DFT results

Q: What does rev-vdW-DF2 give for a bilayer of α-In2Se3-type In2S3 (fourfold side down) on α-In2Se3-type In2S3 (fourfold side up) midway between AcBbA BcCaB and AcBbA CaAbC stacking (under a vertical pressure of 2 GPa, sites lettered from the bottom, anions in capitals) (remark: not checked against measurements; a layer's own planes slip at some shifts, so it may keep its form only by symmetry)?
A: The energy (enthalpy) relative to AcBbA BcCaB stacking is 41.99 meV per unit cell and the vertical distance between the nearest atomic planes of adjacent layers is 2.806 Å.